Simulation summary

In2AlAsSb2 (P3m1, trigonal), (0001)-plane biaxial strain: +1.6% | PBEsol | energy relative to the unstrained cell: 4.569 meV/atom | mean in-plane stress, positive in tension: 1.474 GPa
BaCrSb2 (I4/mmm, tetragonal) | PET-OMat-S (machine-learned potential) (remark: not the ground state) | shear modulus (Hill average): 18.64 GPa | Young's modulus (Hill average): 47.42 GPa | elastic constant C11: 65.29 GPa | elastic constant C12: 20.44 GPa | elastic constant C13: 26.39 GPa | elastic constant C33: 40.77 GPa
Rb4Pd3Ni3S8 (C2, monoclinic), (001)-plane biaxial strain: +1% | PBE (remark: doubtful) | hole mass (harmonic mean over directions): 3.430 m_e
MgGa2GeN4 (I-4, tetragonal), (001)-plane biaxial strain: -0.75% | HSE06@PBE | calculated smallest direct gap: 3.303 eV